Computed values

## zirconium disilicide [Cmcm, No. 63], Ir impurity, chemical potentials bounded by the elemental phases or spontaneous vacancy formation, competing compounds not considered
RPBE on r2SCAN geometries results
remark: not checked against measurements
equilibrium activation energy for diffusion by the interstitial mechanism, relative to its most stable site (Zr-rich limit): 3.18 eV
equilibrium activation energy for diffusion by the interstitial mechanism, relative to its most stable site (Si-rich limit): 3.10 eV

## molybdenum phosphide [P-6m2, No. 187], Be impurity, chemical potentials bounded by the elemental phases or spontaneous vacancy formation, competing compounds not considered
r2SCAN results
remark: not checked against measurements
equilibrium activation energy for diffusion by the interstitial mechanism, relative to its most stable site (Mo-rich limit): 3.06 eV
equilibrium activation energy for diffusion by the interstitial mechanism, relative to its most stable site (P-rich limit): 2.08 eV